Calculated properties

In3AlGa2P3Sb3 (P31m), P31m order with 33% unlike pairs | GGA-PBEsol | energy difference ΔE with respect to the P31m arrangement having 67% dissimilar-atom pairs -0.241 meV/atom